Computed values

| compound | space group | theory | spin magnetisation [T] |
|---|---|---|---|
| YV4Fe8 | #139 | r2SCAN + spin-orbit coupling | 0.73 |
| Ti2Mn3Si4 | #64 | r2SCAN + spin-orbit coupling | 0.37 |